thermal ALD of Pt on Pt(111) from PtF6, then chd, doses: 10 Pa for 2 s then 100 Pa for 10 s, with 5 s purges, chd: 1,3-cyclohexadiene
functional: a mean-field microkinetic model on RPBE//rev-vdW-DF2 (worse than guessing on published processes)
remark: this model missed its lab check; no growth of Pt, with solid PtF4 favoured; that may be false, as this functional puts deposition too far uphill
net per-cycle Pt growth at 100 °C: 0.00 atoms/nm²